Computed values

compound, theory, remark, thermochemical threshold energy at 0 K [eV]
CF3⁻ formation from Mg(CF3)Cl by gas-phase DEA with loss of neutral MgCl, PBE0-D3(BJ)//ωB97X-D3(BJ), not checked against measurements, 1.05
gas-phase ion-pair formation e⁻ + Ti(C5Me5)(OMe)2 → Ti(C5Me5)(OMe)⁺ + OCH3⁻ + e⁻, ωB97M-V//ωB97X-D3(BJ), not checked against measurements, 8.47